When GaAs (gallium(III) arsenide) (F-43m, cubic) ((111)[11-2] shear superimposed on a constant hydrostatic tensile stress of 2 GPa, other stress components relaxed, stress and strain relative to the hydrostatic state) is calculated with r2SCAN meta-GGA, the minimum eigenvalue of the acoustic tensor at 31.5% shear strain is 4.4 GPa.
We ran ωB97M-V//r²SCAN+rVV10 on HCHO adsorbed on α-cristobalite SiO2(101) with 4.9 single silanols per nm² (coverage 0.61 per nm², intact) (remark: the same calculation in r2SCAN+rVV10 missed its lab check; at best metastable, as a reacted form is lower in r2SCAN+rVV10) and found that its Ead (negative values indicate attraction to the surface) is -0.54 eV.
We ran r2SCAN meta-GGA on an O atom (bonded to 1 In and 3 Zn at 1.94 to 2.17 Å) in amorphous InZnO_x (In/Zn = 1/1) (pristine, quenched model 4) (remark: such values missed their lab check; a learned potential made the glass) and found that its ¹⁷O quadrupole coupling constant (C_Q) is 3.62 MHz and its EFG asymmetry parameter η is 0.58.
We ran ωB97X-D3(BJ) on gaseous [(AlF3)2]⁻ (doublet, rearranged, anion of: aluminium trifluoride dimer) and found that its Al–Al separation is 3.513 Å and its shortest Al–F interatomic distance is 1.672 Å.
When the reaction MoCl5 → MoCl4* + Cl* at a full inhibitor layer of butanethiol (bound by BuSH + OH* → C4H9S* + H2O; 3.0 per nm²), less one molecule per cell, on hydroxylated m-ZrO2(-111) with 4.5 bridging OH/nm² (supercell area of 1.33 nm²) is calculated with optB88-vdW//r²SCAN+rVV10 (remark: not checked against measurements), the E(adsorbed products) − E(separated reactants) is -2.03 eV.
When vanadium aluminium carbide MAX phase (P63/mmc, hexagonal) is calculated with r²SCAN + Boltzmann transport with electron-phonon scattering (remark: this method missed its lab check), the electrical resistivity due to phonon scattering at 295 K, current along a is 13.9 micro-ohm cm, the electron-phonon resistivity at 295 K along [001] is 60.8 micro-ohm cm, the resistivity due to phonon scattering at T = 295 K (1/σ_avg, with σ averaged over directions) is 18.7 micro-ohm cm and the carrier mean free path of the electrons at 295 K, as the ρλ product over the electron-phonon resistivity is 5.94 nm.
We ran HSE06 hybrid DFT on the point defect As_i in B-tantalum(V) oxide (C2/c, monoclinic) (remark: a lower state may be missing; a less sure level; an unsure finite-size correction; the host's gap is unsure; this method missed its lab check) and found that its (+5/+3) level relative to the valence band maximum is 2.77 eV and its (+5/+3) level's depth below the conduction band minimum is 1.99 eV.
We ran optB88-vdW//r²SCAN+rVV10 on the reaction C3H9OSi* + H2 → C3H10OSi + H* at a full inhibitor layer of (dimethylamino)trimethylsilane (bound by SiMe3(NMe2) + H* → SiC3H9* + C2H7N; 3.4 per nm²) on OH-terminated amorphous TiO2 (4.1 OH nm⁻²) (supercell area of 1.46 nm²) (remark: r2SCAN+rVV10 missed its lab check on layers' densities and losses; one patch of a glass that a learned potential made) and found that its activation barrier relative to the adsorbed state is 1.83 eV, its energy of the transition state with respect to the separated reactants is 1.69 eV, its E(adsorbed products) − E(separated reactants) is 1.63 eV, its overall energy change of reaction from isolated reactants to isolated products is 2.36 eV and its energy of desorption of the volatile product is 0.73 eV.
We ran r²SCAN + a Boltzmann size-effect model on hcp Pb (P63/mmc) (averaged over orientations, single crystal with fully diffuse surfaces) (remark: the phonons aren't converged; the lattice has imaginary phonons at 295 K in one or more functionals) and found that its resistivity at 295 K for a film thickness of 5 nm is 35.7 micro-ohm cm, its resistivity at 295 K for a film thickness of 10 nm is 31.0 micro-ohm cm, its resistivity at 295 K for a film thickness of 20 nm is 28.7 micro-ohm cm and its resistivity at 295 K for a film thickness of 50 nm is 27.4 micro-ohm cm.
We ran PBE0-D3(BJ)//ωB97X-D3(BJ) on the gas-phase dissociative electron attachment e⁻ + HfCp2(OH) → HfCp(OH)⁻ + Cp (remark: not checked against measurements) and found that its thermochemical onset at 0 K is 4.10 eV.
When the surface reaction Al(C2H5)3(a) → Al(C2H5)2(a) + C2H5(a) on Al-terminated θ-CuAl2(001) prefunctionalized with 1.1 acac groups/nm² (1.83 nm² cell, acac: acetylacetonate) is calculated with optB88-vdW//rev-vdW-DF2 (remark: the same calculation in rev-vdW-DF2 missed its lab check on clean surfaces' barriers; the clean surface's cell may differ in width), the ΔΔE_TS (covered − clean, each vs. gas phase) is -0.24 eV.
When the point defect C_O in corundum (aluminium oxide) (net charge: -1, unpaired electrons: 1) is calculated with DFT (PBEsol), the on-site IFC of C (softest axis) is 12.4 eV/Å², the on-site force constant of C along the intermediate principal axis is 25.9 eV/Å² and the on-site force constant of C along the stiffest direction is 33.7 eV/Å².
When a Ga atom (bonded to 4 O at 1.83 to 1.93 Å) in InGaZnO4 (amorphous, low density, 4.75 g/cm³) (pristine, quenched model 3) is calculated with r²SCAN with semicore states (remark: such values missed their lab check; a learned potential made the glass; the sign means little, as η is near 1), the ⁷¹Ga quadrupolar coupling constant C_Q is 24.7 MHz.
When an adsorbed aluminum cluster of 5 atoms on single-layer WS2 (most favorable adsorption geometry found, cluster unreacted with the surface) is calculated with rev-vdW-DF2 (remark: the same calculation in r2SCAN+rVV10 missed its lab check; a larger cell may hold a lower, longer shape), the energy per atom to break the cluster up completely into isolated adatoms on the surface is 0.82 eV, the E_detach (one atom to an isolated adatom) is 0.94 eV, the formation energy per atom with respect to bulk metal is 1.35 eV, the E_bind per atom, free-atom reference (positive = stable) is 2.00 eV and the energy cost of dividing into two surface-bound clusters with 3 and 2 atoms is 2.07 eV.
When the aqueous cleavage of the As-O bond of As(OH)2-OAs(OH)2 (a cluster model of the native oxide of a III-V compound of As) by acid hydrolysis with H3O⁺ (3 extra explicit H2O, [etchant] = 1 M, associative pathway) is calculated with LC-ωPBE-D3(BJ)/SMD//B3LYP-D4 (remark: this method missed its lab check; probably too high, as the hydronium must stay beside the bond), the ΔG‡(25 °C, largest rise from reactants or any earlier minimum) is 68.2 kJ/mol and the log10 of the reaction rate per bond in 1/s from the Eyring equation at 25 °C with 1 M etchant is 0.8.
When the point defect Cu_Ge in ordered GeSe0.75S0.25 (P-1, triclinic) (ordered alloy, 2i site coordinated by 1 S and 2 Se, mean distance 2.53 Å) is calculated with DD-RSH-CAM (remark: this method missed its lab check), the most positive stable charge is 0.00 e and the minimum stable charge state is -1 e.
We ran r²SCAN+rVV10 on lithium- and phosphorus-codoped wurtzite GaN, with 12.5% and 12.5% of cation sites occupied, respectively (fully relaxed Ga36Li6P6N48 supercell, one special quasi-random structure) and found that its average Born effective charge of Ga perpendicular to the c axis is 2.67 e, its mean BEC of Ga along c is 2.76 e, its average Born effective charge of P perpendicular to the c axis is 3.31 e, its mean BEC of P along c is 3.36 e, its average Born effective charge of Li perpendicular to the c axis is 0.99 e and its mean BEC of Li along c is 1.09 e.
We ran PBE0-D3(BJ)//ωB97X-D3(BJ) on the gas-phase dissociation OsO2Cl → OsOCl + O (remark: not checked against measurements; includes a large, rough spin-orbit shift) and found that its ΔE_diss(0 K) is 5.90 eV.
When the reaction Hf* + 4 F* + 3 Zn(C2H5)2(g) → Hf vacancy + HfF(C2H5)3(g) + 3 ZnF(C2H5)(g) at a top Hf atom (originally bonded to already come out onto the surface, 6.3 Å from its site, and has 6 F) on F-covered monoclinic HfO2(-111), 18.3 F atoms/nm² (for a reconstructed variant of the surface, lateral cell area 1.31 nm²) is calculated with ωB97M-V//r²SCAN+rVV10 (remark: r2SCAN+rVV10 missed its lab check on which materials etch; the surface has many rebuilt forms, and lower ones may exist; the surface is metastable, as it has a lower form), the ΔE_rxn per atom removed (overall reaction) is 6.48 eV.
When the dissociation of adsorbed SiH3CH3 to adsorbed CH3 and SiH3 on Sc/Si-terminated ScSi(010) (c < a < b setting) is calculated with r²SCAN+rVV10//rev-vdW-DF2 (remark: not checked against measurements; the program warned about an electronic state), the energy of reaction with all species adsorbed separately is 0.03 eV.
We ran RPBE//r²SCAN+rVV10 on the reaction SiH2Cl2(g) → SiHCl2* + H* (dissociative adsorption) at the two atoms of one dimer (bare Si and bare Si) on clean Si(001)-2×1 with one Sn atom at the nearest top-layer site of the same type, not bonded to the site (surface supercell of 2.36 nm²) (remark: r2SCAN+rVV10 missed its lab check on barriers) and found that its Ea from the adsorbed state is 0.23 eV, its ETS − E(separated reactants) is 0.40 eV, its ΔE‡_rev is 1.99 eV and its maximum uphill energy along the reaction pathway, from any state to any later one is 0.40 eV.
When an O atom (bonded to 3 In and 1 Ga at 2.09 to 2.29 Å) in In-Ga-Zn oxide (amorphous, 1:1:4 metal atomic ratio) (pristine, quenched model 1) is calculated with HSE06 on r²SCAN geometries (remark: such values missed their lab check; a learned potential made the glass), the ¹⁷O quadrupole coupling constant (C_Q) is -1.89 MHz.
We ran PW6B95-D3(BJ)//ωB97X-D3(BJ) on YCl3 + Si2H6 → Y(SiH3)Cl2 + SiH3Cl (silylation, gas phase) (remark: not checked against measurements) and found that its H(products) − H(reactants) at 298 K is 140.2 kJ/mol.
We ran BEEF-vdW on rescaled rev-vdW-DF2 geometries on Mg-doped Ta(110) (one substitutional dopant, site 2.2 Å below the surface) (remark: the same calculation in rev-vdW-DF2 missed its lab check on pure metals; run without spin, though it may be magnetic) and found that its E_sub (Mg replacing Ta, solid Mg and Ta as references) is 1.35 eV and its ΔE_seg (this site minus the equivalent site at 4.6 Å depth) is 0.27 eV.